formula; symmetry; case; expt.; method; remark; result
U2O2Te(101) surface; I4/mmm; 3.7 Å thick layer; -; vdW-DF2; -; net moment 1.19 μB per atom
Ta2TiMgO8; C2; -; -; DD-RSH-CAM; -; "calculated widest gap near the Fermi level 5.713 eV; calculated gap between filled and empty levels 5.713 eV"
Pd4Au3Al; I4/mmm; (100) surface, 8.2 Å film; -; HSE06; doubtful: it includes the strain energy of another functional's geometry; surface energy 1.23 J/m²
Co4Ir(100) surface; I4/m; 8.4 Å thick layer; -; PBEsol; -; net moment 1.44 μB per atom
D019 Ir3W(0001) surface; -; 8.8 Å thick layer; -; r2SCAN; -; surface energy 2.79 J/m²
Pt3Ca4(10-11) surface; R-3m; 8.3 Å thick layer; -; r2SCAN; -; work function 2.46 eV
Ti3FeIr2; P4/mmm; (110) surface, 6.2 Å film; -; PBEsol; -; work function 4.44 eV
Pd2Al; Pnma; (001) surface, 7.8 Å film; -; r²SCAN+rVV10; -; surface energy 2.06 J/m²
ordered Na0.5Li0.5VSe1.25S0.75; Cm; -; -; MACE-MPA-0 (machine-learned potential); -; energy of mixing from NaLiV2S4 and NaLiV2Se4 in the P-3m1 structure 16.62 meV/atom
Ge2SnTe4; C2/m; -; -; PBEsol; -; volume 29.0 Å³ per atom
CuNi4Zr; F-43m; neutral Ni on the Cu site (Ni_{Cu}), supercell of 24 atoms; -; r2SCAN; -; density of states within about 0.4 eV of the Fermi level 0.780 states/eV per atom
Ga4In2P5Sb; Cm; Pb-on-Ga substitution (Pb_{Ga}) (site 4 of 4), 1 out of 12; -; r²SCAN+rVV10; -; substitution energy 1.97 eV
TeSe2; R-3m; -; -; HISS; -; calculated smallest direct gap 0.746 eV
Ni4ScAs2(001) surface; P42/mnm; 9.3 Å thick layer; -; r²SCAN+SOC; -; density of states within about 0.2 eV of the Fermi level 0.808 states/eV per atom
Ta5MoN6; P-6; P substituting for N, 16.7% P; -; r2SCAN; -; "lattice constant a 5.385 Å; lattice constant c 5.902 Å; mean distance from the doped site to its 5 nearest neighbours 2.380 Å; change in volume per atom 8.790 %"
Sn2Mg; R32; neutral vacant Sn site (Va_{Sn}) (next to 6 Mg and 6 Sn), Sn-rich limit, 24-atom supercell; -; MS-PBEl; doubtful: it includes the strain energy of another functional's geometry; defect formation energy 0.56 eV
ZnRuBa2N; P4/mmm; -; -; r2SCAN; -; density of states within about 0.4 eV of the Fermi level 0.517 states/eV per atom
TaVN; P3m1; Bi substituting for Ta, 1 in 9; -; r²SCAN+SOC; -; substitution energy 4.63 eV
CrSrLiF6; P312; neutral Sr self-interstitial (Sr_{i}), supercell of 27 atoms; -; PBEsol; doubtful: two programs disagree under PBEsol; largest spin moment on one atom 2.890 μB
La4YAu5; P4/mmm; (110) surface, 10.4 Å film; -; HSE06; doubtful: it includes the strain energy of another functional's geometry; surface energy 0.79 J/m²
ZrSc2Ba3O9; P-3m1; Ti-on-Sc substitution (Ti_{Sc}), 1 out of 4; -; BEEF-vdW; doubtful: it includes the strain energy of another functional's geometry; substitution energy -1.49 eV
Ca4Mg2As2BiSb; Cm; -; -; AK13; -; mean electron mass 0.42 electron masses
KRb2At3; P-3m1; -; -; r²SCAN+SOC; -; hole mass (harmonic mean over directions) 0.726 m_e
zinc-blende ZnS; F-43m; -; band gap = 3.84 eV (β, zincblende); HSE06; -; "calculated widest gap near the Fermi level 3.397 eV; calculated gap between filled and empty levels 3.397 eV"